Simulation summary

- reaction Ir(EtCp)(chd)* → Ir(cyclo[C(CHCH3)CHCHCHCH])(chd)* + H* on Ir(111) precovered with 3.7 NH per nm², 1.61 nm² cell, chd: 1,3-cyclohexadiene: r2SCAN+rVV10//rev-vdW-DF2 (remark: the same calculation in rev-vdW-DF2 missed its lab check on clean surfaces' barriers; the layer has a lower arrangement that the search missed; the search may have missed a lower arrangement of the layer; any barrier to entering the layer is left out) energy of the transition state relative to the gas-phase reactant -0.12 eV
- reaction Ru(hfac)2(CO)2* → Ru(CF3C(O)CC(CF3)O)(hfac)(CO)2* + H* on Ru(0001) precovered with 5.0 O per nm², 1.59 nm² cell, hfac: hexafluoroacetylacetonate: r2SCAN+rVV10//rev-vdW-DF2 (remark: the same calculation in rev-vdW-DF2 missed its lab check on clean surfaces' barriers; the barrier may be too high, as the path starts above the reactants' lowest state; any barrier to entering the layer is left out) energy of the transition state relative to the gas-phase reactant -1.89 eV
- CH3CH2OH* → CH3CH2O* + H* on Rh(111) precovered with 3.0 PF3/nm², 1.01 nm² cell: RPBE//rev-vdW-DF2 (remark: any barrier to entering the layer is left out) energy of the transition state relative to the gas-phase reactant 1.07 eV
- the reaction CH3OH* → CH3O* + H* on Mo(321) precovered with 2.4 (Cp) per nm², 1.67 nm² cell: RPBE//rev-vdW-DF2 (remark: the layer has a lower arrangement that the search missed; any barrier to entering the layer is left out) energy of the transition state relative to the gas-phase reactant 0.57 eV
- reaction Ni(iPr-amd)2* → Ni(CH3CH(CH2)NC(CH3)NCH(CH3)CH3)(iPr-amd)* + H* on Al/Ni-terminated NiAl(110) precovered with 21.9 Ni per nm², 1.64 nm² cell, iPr-amd: N,N'-diisopropylacetamidinate: r2SCAN+rVV10//rev-vdW-DF2 (remark: the same calculation in rev-vdW-DF2 missed its lab check on clean surfaces' barriers; the barrier may be far too high, as the path may not begin at the reactant's lowest pose; the surface itself rearranges; may include the slab's own magnetism; the program warned about an electronic state) energy of the transition state relative to the gas-phase reactant -3.57 eV